First-principles data

1. GaNb6Sn (Pm-3, No. 200): WC (remark: doubtful: it includes the strain energy of another functional's geometry) energy of mixing from Nb3Sn and Nb3Ga in the Pm-3n structure 14.37 meV/atom